First-principles data

Within PET-OMAD-S (machine-learned potential), Hg₃Mg₄Se₃Te₄ in R3m, #160 is found to have a G_VRH of 10.78 GPa, an aggregate Young's modulus Y (VRH) of 29.70 GPa, a single-crystal elastic constant C11 of 60.09 GPa, a single-crystal elastic constant C12 of 34.36 GPa, a single-crystal elastic constant C13 of 28.30 GPa and a single-crystal elastic constant C33 of 60.31 GPa.